We ran r²SCAN+rVV10 on a sheet of ordered Mo0.5W0.5STe and found that its computed band gap E_g is 1.14 eV.

We ran HSE06@PBE on CdI2-type MgCl2 (+1.5% (0001) biaxial strain, out-of-plane dimension fixed) and found that its computed band gap E_g is 6.74 eV. As measured, unstrained MgCl2 (R-3m) has a band gap of 9.2 eV.

We ran r²SCANh on BaSrTi2O6 (space group R3m) (+2% biaxial strain in the (0001) plane) and found that its computed band gap E_g is 3.49 eV. As measured, Ba0.5Sr0.5TiO3 (alloy, Pm-3m) has an optical gap of 3.05 eV (film, spin-coated at 5500 rpm on Si, annealed at 850 C, Tauc plot from reflectance).

When MgCdIn4O8 (space group F-43m) is calculated with PBEsol+D3(BJ), the computed band gap E_g is 1.23 eV.